formula & symmetry & method & result \\
\hline
tetragonal CuPt$_2$Mg & P4/mmm & DFT (r2SCAN) & Pt 5d orbital occupancy per atom 9.3; Pt 5d-band center vs. E$_F$ (occupied states) -2.97 eV; Cu 3d orbital occupancy per atom 9.8; Cu 3d-band center vs. E$_F$ (occupied states) -2.29 eV \\
orthorhombic Pd$_6$Fe$_2$Sb & Fmmm & DFT (r2SCAN) & Fe 3d orbital occupancy per atom 6.4; Fe 3d-band center vs. E$_F$ (occupied states) -3.91 eV; Pd 4d orbital occupancy per atom 9.4; Pd 4d-band center vs. E$_F$ (occupied states) -3.04 eV; Sb 5s orbital occupancy per atom 1.5; Sb 5s-band center vs. E$_F$ (occupied states) -10.59 eV \\
CaIr5Zn7 & Imm2 & DFT (r2SCAN) & Ir 5d orbital occupancy per atom 8.4; Ir 5d-band center vs. E$_F$ (occupied states) -2.82 eV; Zn 3d orbital occupancy per atom 10; Zn 3d-band center vs. E$_F$ (occupied states) -7.37 eV \\
tetragonal InCuHf$_2$ & I4/mmm & DFT (r2SCAN) & In 5p orbital occupancy per atom 2.6; In 5p-band center vs. E$_F$ (occupied states) -2.99 eV \\